[r²SCAN] NaPd3Si2 (Imm2): phonon-limited resistivity at 300 K along the best direction in r2SCAN = 26.84 μΩ cm
[r²SCAN] PdY (Pnma): phonon-limited resistivity at 300 K along the best direction in r2SCAN = 20.58 μΩ cm
[r²SCAN] Ga2Sc (Cmmm): phonon-limited resistivity at 300 K along the best direction in r2SCAN = 16.75 μΩ cm
[r²SCAN] Li3Al2 (R-3m): phonon-limited resistivity at 300 K along the best direction in r2SCAN = 9.79 μΩ cm
[r²SCAN] Zr3SbN (Cmcm): phonon-limited resistivity at 300 K along the best direction in r2SCAN = 45.85 μΩ cm
[r²SCAN] C6Hf5Nb (C2/m): phonon-limited resistivity at 300 K along the best direction in r2SCAN = 15.80 μΩ cm
[r²SCAN] Au2La5 (C2/c): phonon-limited resistivity at 300 K along the best direction in r2SCAN = 236.15 μΩ cm
[r²SCAN] ordered Hf0.2Zr0.8C (I4/mmm): phonon-limited resistivity at 300 K along the best direction in r2SCAN = 18.27 μΩ cm